rhombohedral SnBiSbS4 in R3m; rSCAN; me* 0.26 m_e
hexagonal WSSe in P-6m2, (0001)-plane biaxial strain: +1%; LDA; me* 0.42 m_e
tetragonal MgSnZn2O4 in P-42m, P = 8 GPa; PBE (remark: doubtful); me* 0.41 m_e
Cd4STe3 in Pmm2; PBEsol+D3; me* 0.07 m_e
2H delafossite copper(I) gallium oxide, (0001)-plane biaxial strain: +3%, cell clamped out of plane; PBE; me* 0.44 m_e
MgSn3O4, two-dimensional crystal; r2SCAN; me* 0.76 m_e
tetragonal Pb2CuTeO6 in I4/m, (001)-plane biaxial strain: +2%; r2SCAN+rVV10; me* 1.02 m_e
orthorhombic SrCa3Zn2N4 in Amm2; PBEsol; me* 1.27 m_e